Calculated properties

Crystal  Symmetry  Case  Functional  Remark  Result
self-trapped holes (a peroxide at charge +2) in amorphous In-Ga oxide (In:Ga = 1:5)  -  E<sub>F</sub> at the conduction band minimum, pristine-film reference, on atoms within a few Å of an O site with states at the VBM (original first shell: 2 Ga at 1.85 and 1.90 Å, 1 In at 2.23 Å)  HISS  a learned potential made the glass; not checked against measurements, and a related check on crystals missed; one site in one model  formation energy in charge state +2 5.60 eV
amorphous Ga-Zn oxide (Ga:Zn = 5:1)  -  Ga atom (with a share of the trapped electrons; neighbours O at 1.88, 1.91 and 1.94 Å; nearest metal Ga at 2.76 Å; 1.49 Å from the defect) at an O vacancy with one H 2.4 Å away (charge -1; as H on metal; the missing O was bonded to 3 Ga; the metals nearest to the vacant site are Ga at 1.5 Å, Ga at 1.7 Å, Ga at 2.1 Å, Ga at 3.1 Å and Zn at 3.4 Å)  DFT (r2SCAN)  a learned potential made the glass; metals trap two of the electrons  Δn<sub>s</sub> in the atomic sphere relative to the same atom without the defect 0.10
reaction Pt(acac)2(g) + 5 H2(g) → Pt(s) + 4 CO(g) + 6 CH4(g)  -  acac: acetylacetonate  r2SCAN+rVV10//rev-vdW-DF2  this method missed its lab check, putting depositions too far uphill  electronic energy of reaction -1.46 eV; Gibbs reaction energy at 200 °C, all gases at 1 bar each -4.57 eV; Gibbs reaction energy at 300 °C, all gases at 1 bar each -5.27 eV; Gibbs reaction energy at 400 °C, all gases at 1 bar each -5.94 eV
amorphous oxide with a metal composition of In:Ga:Zn = 1:4:1  -  Zn atom (bonded to 5 O; 2.54 Å from the defect) at an O vacancy (charge 0; the missing O was bonded to 3 Ga and 1 Zn; nearest metals Ga at 1.4 Å, Ga at 1.8 Å, Ga at 2.4 Å, Zn at 2.5 Å and Ga at 3.7 Å)  HSE06 on r2SCAN geometries  such values missed their lab check; a learned potential made the glass  ⁶⁷Zn C_Q -32.4 MHz
β-Ga<sub>2</sub>O<sub>3</sub>  C2/m  N–vacancy defect pair (N<sub>O</sub>–V<sub>O</sub>), first O site 4-coordinate by Ga, mean 2.01 Å, second O site 3-coordinate by Ga, mean 1.87 Å, spin-only moments 1 μB (charge +2) and 0 μB (charge +1), charge +1 in a higher-lying local minimum  HISS + one-dimensional multiphonon theory with HSE06 coupling  other routes probably dominate; such values missed their lab check badly, and real capture can be far faster  electron trapping cross-section at 300 K, direct multiphonon mechanism, trap charge +2 before capture 8e-18 cm²
HfSiO<sub>4</sub>  I4<sub>1</sub>/amd  La–Ti defect pair (La<sub>Hf</sub>–Ti<sub>Hf</sub>), charge +1, spin 1, about C1 symmetry, nucleus: O with 1 Si at 1.66 Å and 2 Hf at 2.20 to 2.29 Å, 8.21 Å from the atom with the most spin  r2SCAN on HSE06 geometries  the sign means little, as η is near 1  ¹⁷O C<sub>Q</sub> 3.95 MHz
OH-terminated amorphous InGaZnO<sub>4</sub> (6.9 OH nm⁻²)  -  band of the antisymmetric Si-H stretch of SiH2 bonded to two O (one mode per cell) at the reacting site after the step O-SiH3* + H2O → O-SiH2(OH)* + H2 (earlier: SiH3(NiPr2) binds at O-H and loses NiPr2 as HNiPr2), slab model with a cell area of 1.2 nm²  rev-vdW-DF2  one small patch, and a learned potential made the glass; the product may have lower forms  average bond length for the stretching mode 1.507 Å
polar orthorhombic (Pca21) Hf0.5Zr0.5O2 with Y on 3.12% of the cation sites and F on 1.56% of the anion sites  -  stress-free, one quasi-random Zr16Hf15YO63F cell, uniform polarization reversal through the tetragonal structure  DFT (r2SCAN)  the same calculation in r2SCAN+rVV10 missed its lab check; real films switch at far lower fields  intrinsic switching field from the maximum slope of the energy path, forward 13.0 MV/cm; backward-switching intrinsic E<sub>c</sub>, from the steepest gradient of the energy–polarization path 13.2 MV/cm
amorphous Ga-Zn oxide (Ga:Zn = 1:1)  -  Ga atom (bonded to 4 O; to 5 O without the defect; 1.91 Å from the defect) at an O vacancy (charge 0; the missing O was bonded to 1 Ga and 3 Zn; nearest metals Zn at 1.5 Å, Zn at 1.6 Å, Zn at 1.9 Å, Ga at 1.9 Å and Zn at 3.7 Å)  HSE06 on r2SCAN geometries  such values missed their lab check; a learned potential made the glass  ⁷¹Ga quadrupole coupling constant (C_Q) 15.9 MHz
metathesis reaction SiHCl<sub>2</sub>CH<sub>3</sub> + Al(CH<sub>3</sub>)<sub>3</sub> → SiHCl(CH<sub>3</sub>)<sub>2</sub> + Al(CH<sub>3</sub>)<sub>2</sub>Cl in the gas phase  -  -  transition-state theory with Eckart tunneling on PBE0-D3(BJ)//ωB97X-D3(BJ)  not checked against measurements  decadic logarithm of the reaction rate constant in cm³ per molecule per second at 100 °C in the high-pressure limit -24.6; decadic logarithm of the reaction rate constant in cm³ per molecule per second at 200 °C in the high-pressure limit -22.7; decadic logarithm of the reaction rate constant in cm³ per molecule per second at 300 °C in the high-pressure limit -21.4; decadic logarithm of the reaction rate constant in cm³ per molecule per second at 400 °C in the high-pressure limit -20.5
fluorinated MgO(111), with 13.1 F per nm²  -  reaction Mg* + 2 F* + 2 SiCl4(g) → Mg vacancy + MgCl2(g) + 2 SiFCl3(g) at a top Mg atom (originally bonded to 3 O and 3 F), in-plane supercell area: 1.22 nm2  HSE06-D3(BJ)//r2SCAN+rVV10  r2SCAN+rVV10 missed its lab check on which materials etch  energy of the overall reaction per atom removed 5.74 eV
the reaction HCl* → Cl* + H* on Si-terminated TaSi2(10-12) precovered with 9.2 Cl per nm²  -  1.53 nm² cell  RPBE//rev-vdW-DF2  the layer has a lower arrangement that the search missed; the surface itself rearranges; the layer rearranges into a higher form than its reference, and a lower one may exist; may include a further rebuilding of the surface; the layer is metastable  transition-state energy relative to the gas-phase reactant 2.00 eV; change in transition-state energy from the clean surface, with both energies relative to the gas 1.81 eV
4H-SiC  -  vanadium atom occupying a Si lattice site neighboring a Si monovacancy, 4H structure, defect charge -1, electron spin 1, one hexagonal and one quasicubic Si lattice site, nearly Cs-symmetric  PBEsol on HSE06 geometries  -  total spin-up minus spin-down population of the C atoms 1.86 electrons; total spin-up minus spin-down population of the Si atoms 0.16 electrons; total spin-up minus spin-down population of the V atoms -0.02 electrons
amorphous Ga-Zn oxide (Ga:Zn = 2:1)  -  O atom (bonded to 2 Ga and 1 Zn; 2.19 Å from the defect) at an O vacancy with one H 3.0 Å away (charge -1; as H on metal; the missing O was bonded to 2 Ga and 2 Zn; the metals nearest to the vacant site are Ga at 1.1 Å, Ga at 1.7 Å, Zn at 2.5 Å, Ga at 3.2 Å and Zn at 3.4 Å)  DFT (r2SCAN)  not checked against measurements; a learned potential made the glass; metals trap two of the electrons; includes a lasting rearrangement of the glass; without the cell's charged background, about 0.2 eV higher per unit of positive charge; with the core hole its sign may differ  O 1s binding energy shift without final-state effects, relative to the O average in the defect-free film -0.01 eV; O 1s BE shift (initial state only, same atom, defective minus pristine) 0.27 eV
amorphous oxide with a metal composition of In:Ga:Zn = 1:1:4  -  O atom (bonded to 1 Ga and 2 Zn; 2.65 Å from the defect) at an O vacancy holding one H (charge +1; as H on metal; the missing O was bonded to 2 In and 2 Zn; nearest metals In at 1.9 Å, Zn at 2.0 Å, Zn at 2.2 Å, In at 3.0 Å and Ga at 3.0 Å)  DFT (r2SCAN)  not checked against measurements; a learned potential made the glass; without the cell's charged background, about 0.2 eV higher per unit of positive charge; with the core hole its sign may differ  O 1s binding energy shift without final-state effects, relative to the O average in the defect-free film -0.01 eV; O 1s BE shift (initial state only, same atom, defective minus pristine) 0.22 eV
unsupported ultrathin film of rutile-phase GeO<sub>2</sub> (P42/mnm) consisting of 4 cation planes parallel to (110)  -  2×1 cell, on both faces each of 1 O replaced by 2 Cl, 36 Å² cell  r2SCAN+rVV10  the same calculation in HSE06 missed its lab check; the k-mesh can miss a band edge  ionisation energy from the bulk band edge (mean of both faces) 8.43 eV